## anatase TiO$_2$:Te (4 Te_Ti per 8 f.u.), single SQS, zero stress, space group P1, ideal anatase axes with a ≤ b
DFT-LDA results
remark: the same calculation in r2SCAN+rVV10 missed its lab check; the anatase cell is partly reconstructed; functionals give different forms of the anatase cell; the cell is polar, so this may be a frozen ferroelectric's response
soft-mode frequency ω$_s$ in the a direction: 78 cm-1
ω$_{soft}$ (E ∥ b): 107 cm-1
frequency of the c-polarised soft phonon: 107 cm-1
soft-mode fraction of the ionic dielectric constant along a: 0.13
fraction of the b-axis ionic permittivity due to the soft mode: 0.17
fractional soft-mode contribution to ε$_{ion}$ along c: 0.20

## Ru/TaN/Ru junction in which hcp Ru(0001) electrodes sandwich 15 atomic planes of rock-salt TaN(111) with Ta termination, bottom-up layer order, 4:3:4 surface meshes in the common cell, largest strain 0.3%, in-plane misorientation of close-packed rows 30° between layers 1 and 2 and 30° between layers 2 and 3
LAK + Landauer transport results
remark: the same calculation in r2SCAN missed its lab check on sharp joins of pure metals; an idealized interface; a lower structure may exist
AR: 2.26 fΩ m²
electron reflection coefficient R (mean): 79.1 %
area-normalised Landauer conductance, G/A: 0.3495 ×10¹⁵ S/m²

## an isolated pair of neutral Cr and W atoms, lowest electronic state found, head-on collision, by centre-of-mass energy
scalar-relativistic r2SCAN results
remark: not checked against measurements
turning-point distance for a collision energy of 300 eV: 0.836 Å
turning-point distance for a collision energy of 1000 eV: 0.630 Å
turning-point distance for a collision energy of 3000 eV: 0.4543 Å

## CaPtSi (Pnma, #62), r2SCAN-relaxed structure, b < a < c
PBEsol + Boltzmann transport with a constant mean free path results
remark: the same calculation in r2SCAN missed its lab check; a component's sign depends on the scattering that is assumed
ordinary R$_H$ at 295 K (H ∥ a, low-field limit, negative if electron-like): 2.96 ×10⁻¹⁰ m³/C
weak-field ordinary Hall coefficient at 295 K with the magnetic field along the b axis: -1.85 ×10⁻¹⁰ m³/C
ordinary weak-field Hall coefficient at 295 K with the field along the c axis (negative for electron-like carriers): -1.59 ×10⁻¹⁰ m³/C
low-field ordinary Hall constant at 295 K, averaged over field directions (positive if hole-like): -0.160 ×10⁻¹⁰ m³/C

## amorphous Si$_2$N$_2$O slab bearing NH$_2$ (1.7 nm⁻²), OH (3.4 nm⁻²) and NH (3.4 nm⁻²), reaction NH2* + aniline → NHPh* + NH3, A = 1.18 nm², P = 10 Pa
transition-state theory on rev-vdW-DF2//r2SCAN+rVV10 results
remark: this method missed its lab check on sticking probabilities; a lower path may exist; its edge-sharing tetrahedra may be unusually reactive; one patch of a glass that a learned potential made; the slab has a lower form
log10 of the net turnover frequency in s⁻¹ at 150 °C, neglecting competing reactions: -11.4
log10 of the net turnover frequency in s⁻¹ at 250 °C, neglecting competing reactions: -9.6
log10 of the net turnover frequency in s⁻¹ at 350 °C, neglecting competing reactions: -8.3
log10 of the net turnover frequency in s⁻¹ at 450 °C, neglecting competing reactions: -7.3

## rutile TiO2, (110) film clamped to the lattice of SnO2, space group Ima2
DFT (PBEsol) results
remark: not checked against measurements
strain energy with respect to the stress-free structure: 284.5 meV per formula unit
mean in-plane stress σ$_∥$ (tension positive): 17.0 GPa
in-plane strain ε$_a$ imposed through the basal lattice constant (tensile > 0): 3.83 %
in-plane lattice-mismatch strain via c (negative if compressive): 9.26 %

## Si-Ge bond oxidation in an aqueous medium with HO$_2$⁻ as the oxidant (SiGe represented by a Si(GeH$_3$)$_2$F-GeH$_3$ cluster), extra explicit H2O: 3, etchant: 1 mol/L, reaction type: multistep oxidation
PBE0-D3(BJ)/SMD//B3LYP-D4 results
remark: this method missed its lab check; rough, as its top isn't a saddle; ωB97M-V's barriers for Ge and SiGe are far above those from measured etch rates
Gibbs energy of activation at 25 °C taken as the largest increase from the reactants or any preceding minimum on or off the reaction path: 41.3 kJ/mol
log10(k$_{Eyring}$/s⁻¹) per bond at 25 °C with 1 mol/L etchant: 5.6

## clean a-HfO$_2$ surface, reaction SiMe3(NMe2) → SiMe3* + NMe2* (SiMe3(NMe2) = (dimethylamino)trimethylsilane), A = 1.19 nm², P = 10 Pa
transition-state theory on rev-vdW-DF2//r2SCAN+rVV10 results
remark: this method missed its lab check on sticking probabilities; a lower path may exist; one patch of a glass that a learned potential made
Arrhenius activation energy E$_a$ with the adsorbed state as initial state, T = 250 °C: 0.87 eV
log10 of the rate constant from the adsorbed state in s⁻¹ at 250 °C: 2.8
log10 of the back-reaction rate constant in s⁻¹ at 250 °C: -5.0
lg of the reactive collision probability at the surface at 250 °C: -2.8

## amorphous SiO$_2$ with a surface OH concentration of 4.1 per nm², reaction OH* + CF3COOH → O2CCF3* + H2O (surface group's replacement), 1.45 nm² supercell
transition-state theory on rev-vdW-DF2//r2SCAN+rVV10 results
remark: not checked against measurements; one patch of a glass that a learned potential made
log10 r (r in s⁻¹ per free site), from the gas phase at 1 Torr and 100 °C: -3.6
log10 r (r in s⁻¹ per free site), from the gas phase at 1 Torr and 200 °C: -3.1
log10 r (r in s⁻¹ per free site), from the gas phase at 1 Torr and 300 °C: -2.7
log10 r (r in s⁻¹ per free site), from the gas phase at 1 Torr and 400 °C: -2.4
log10 k$_{ads}$→TS (k in s⁻¹) at 100 °C: -2.9
log10 k$_{ads}$→TS (k in s⁻¹) at 200 °C: 0.1

## NTa (P$\bar{6}$m2, #187), WC-type, uniaxial compression along [2$\bar{1}$$\bar{1}$0], other stress components relaxed
DFT (PBEsol) results
remark: not checked against measurements; in r2SCAN an instability sets in before the peak
theoretical compressive strength at the first true-stress peak: 281.0 GPa
compressive strain (L$_0$ − L)/L$_0$ at the stress peak: 22.7 %

## AuLa (Cmcm, #63), at the r2SCAN equilibrium geometry, lattice constants ordered a < c < b
r2SCAN + Boltzmann transport with a constant mean free path results
remark: this method missed its lab check; the mean Hall coefficient's sign depends on the scattering that is assumed; the bands' parts of the mean Hall coefficient nearly cancel, so unequal scattering could change even its sign
ordinary R$_H$ at 295 K (H ∥ a, low-field limit, negative if electron-like): 1.08 ×10⁻¹⁰ m³/C
weak-field ordinary Hall coefficient at 295 K with the magnetic field along the b axis: -0.360 ×10⁻¹⁰ m³/C
ordinary weak-field Hall coefficient at 295 K with the field along the c axis (negative for electron-like carriers): 2.06 ×10⁻¹⁰ m³/C
low-field ordinary Hall constant at 295 K, averaged over field directions (positive if hole-like): 0.927 ×10⁻¹⁰ m³/C

## Σ13 (431)[-111] symmetric tilt grain boundary in diamond-cubic Ge
hybrid DFT (HSE06) results
remark: from thin grains and few k-points, so it can be tenths of an eV off
calculated gap energy E$_g$: 0.84 eV
highest occupied eigenvalue relative to the bulk VBM: -0.06 eV
lowest unoccupied level relative to the bulk CBM: 0.07 eV

## initially bare α-Al2O3(0001), after replacing 10.2 O per nm² by 2 F each, 1.37 nm² cell
HSE06//r2SCAN+rVV10 results
remark: a rebuilt layer, which a real surface needn't reach
change in the vacuum level from the unmodified surface, with potentials aligned deep in the slab: 3.03 eV

## deprotonation of [Fe(C$_6$H$_5$O$_2$)(H$_2$O)$_4$]²⁺ in water to give [Fe(C$_6$H$_4$O$_2$)(H$_2$O)$_4$]⁺ and H⁺, ligand, in any protonation state: catecholate
r2SCAN-D4/SMD//B3LYP-D4 with 12 explicit outer waters results
remark: the same calculation in ωB97M-V/SMD missed its lab check; the method's mean absolute error on like measurements is 2.6 log units; a ligand is largely a radical, so the oxidation state is only formal
acid dissociation exponent at 25 °C: -5.1

## gaseous WCl5(NCMe), name: (acetonitrile)pentachlorotungsten
ωB97X-D3(BJ) results
shortest W–Cl bond length (central atom to ligand): 2.249 Å
longest W–Cl distance from the central atom to a ligand: 2.318 Å
W–N separation: 2.214 Å
Cl-W-Cl bond angle (min.): 90 deg
max. bond angle Cl-W-Cl: 176 deg
min ∠Cl-W-N: 81 deg

## gaseous CrO2F, name: fluorodioxochromium
ωB97X-D3(BJ) results
zero-point energy: 0.225 eV